Simulation summary

V2Ga2Al7 in C2/m
functional: DFT (r2SCAN)
enthalpy of formation: -0.16 eV per atom

hexagonal intermetallic KZnBi in P63/mmc, hexagonal
functional: r²SCAN+rVV10
enthalpy of formation: -0.36 eV per atom

phenakite-type Be2GeO4
functional: DFT (r2SCAN)
enthalpy of formation: -2.49 eV per atom

hexagonal ScRb3Si2O7 in P63/mmc, hexagonal
functional: DFT (r2SCAN)
enthalpy of formation: -2.87 eV per atom

tetragonal HoNi2P2 (holmium nickel phosphide) in I4/mmm, tetragonal
functional: DFT (r2SCAN)
enthalpy of formation: -1.10 eV per atom

orthorhombic intermetallic Ta4W3Pd in Pmmm, orthorhombic
functional: DFT (r2SCAN)
enthalpy of formation: -0.11 eV per atom

Eu5Cd2Sb5F in Cmcm
functional: r²SCAN+rVV10
enthalpy of formation: -1.39 eV per atom

orthorhombic BaHfCuAs3 (barium hafnium copper arsenide) in Cmcm, orthorhombic
functional: DFT (r2SCAN)
enthalpy of formation: -0.88 eV per atom

orthorhombic NiTeSe in Pmn21, orthorhombic
functional: DFT (r2SCAN)
enthalpy of formation: -0.23 eV per atom

monoclinic intermetallic Au6Zn2In in C2/m, monoclinic
functional: DFT (r2SCAN)
enthalpy of formation: -0.15 eV per atom

orthorhombic TiTaB4 (titanium tantalum boride) in Immm, orthorhombic
functional: DFT (r2SCAN)
enthalpy of formation: -0.94 eV per atom

Mg2Rh9Zn in P4/mmm
functional: DFT (r2SCAN)
enthalpy of formation: -0.17 eV per atom

CeAgCd2 in Fm-3m
functional: DFT (r2SCAN)
enthalpy of formation: -0.23 eV per atom

La2SnSe in I41/amd
functional: r²SCAN+rVV10
enthalpy of formation: -1.61 eV per atom

trigonal BiPt2O6 (bismuth platinum oxide) in P-31m, trigonal
functional: DFT (r2SCAN)
enthalpy of formation: -0.79 eV per atom

rhombohedral Mg2ScUO6 (magnesium scandium uranium oxide) in R3, rhombohedral
functional: r²SCAN+U
enthalpy of formation: -3.40 eV per atom

monoclinic AlYGeO5 in C2/c, monoclinic
functional: DFT (r2SCAN)
enthalpy of formation: -2.95 eV per atom

trigonal KNaNbBr6 (potassium sodium niobium bromide) in P-31c, trigonal
functional: r²SCAN+rVV10
enthalpy of formation: -1.39 eV per atom

Rb2YNp3O12 in C2/m
functional: DFT (r2SCAN)
enthalpy of formation: -2.92 eV per atom

cubic HfNiGe (hafnium nickel germanide) in F-43m, cubic
functional: DFT (r2SCAN)
enthalpy of formation: -0.80 eV per atom

monoclinic Ca7Cu17O24 (calcium copper oxide) in Pm, monoclinic
functional: DFT (r2SCAN)
enthalpy of formation: -1.46 eV per atom

Sc4Pd3Ge in R-3m
functional: DFT (r2SCAN)
enthalpy of formation: -0.88 eV per atom

monoclinic CaZn2O10P2 in C2/c, monoclinic
functional: DFT (r2SCAN)
enthalpy of formation: -2.12 eV per atom

monoclinic ZnNaPO4 in P21/c, monoclinic
functional: DFT (r2SCAN)
enthalpy of formation: -2.27 eV per atom

Eu3Ag2 in P4/mbm
functional: DFT (r2SCAN)
enthalpy of formation: -0.25 eV per atom

tetragonal Y2Rh4GaSi3 (yttrium rhodium gallium silicide) in P-4m2, tetragonal
functional: DFT (r2SCAN)
enthalpy of formation: -1.08 eV per atom

monoclinic ordered SeI0.5Br0.5 in C2/c, monoclinic
functional: r²SCAN+rVV10
enthalpy of formation: 0.03 eV per atom

FePd4Cu5 in P4/mmm
functional: DFT (r2SCAN)
enthalpy of formation: -0.07 eV per atom

Ca2Sb2O5 in Pnma
functional: DFT (r2SCAN)
enthalpy of formation: -2.32 eV per atom

monoclinic NH4CuPO4·H2O in P21/c, monoclinic
functional: r²SCAN+U+rVV10
enthalpy of formation: -1.26 eV per atom

tetragonal Ca2Cu4AuAs3 (calcium copper gold arsenide) in P-4m2, tetragonal
functional: DFT (r2SCAN)
enthalpy of formation: -0.55 eV per atom

Li4PuO5 in I4/m
functional: r²SCAN+U
enthalpy of formation: -2.45 eV per atom